{"formula": "reaction TaH2Cp2* → TaH2(Cp)* + (Cp)* on N-terminated ε-TaN(10-11)", "xc": "r2SCAN+rVV10//rev-vdW-DF2", "remark": "the same calculation in rev-vdW-DF2 missed its lab check; an adsorbate's ring lies on the surface, and has nearly left its metal", "intrinsic activation energy of the surface step, from the adsorbed reactant [eV]": 0.57}
{"formula": "CoH(PF3)3* dissociation to Co(PF3)3* + H* at the (0001) surface of cobalt", "xc": "optB88-vdW//rev-vdW-DF2", "remark": "the same calculation in rev-vdW-DF2 missed its lab check", "intrinsic activation energy of the surface step, from the adsorbed reactant [eV]": 0.22}
{"formula": "H transfer from adsorbed CH3CH to the Si/Ti-terminated C54-TiSi2(131) surface (unit cell with a < b < c) to give CH3C* and H*", "xc": "r2SCAN+rVV10//rev-vdW-DF2", "remark": "the same calculation in rev-vdW-DF2 missed its lab check", "intrinsic activation energy of the surface step, from the adsorbed reactant [eV]": 0.88}
{"formula": "CH3C(CH)O* → CH2C(CH)O* + H* on Al/Ru-terminated RuAl(110)", "xc": "rev-vdW-DF2", "remark": "this method missed its lab check", "intrinsic activation energy of the surface step, from the adsorbed reactant [eV]": 0.67}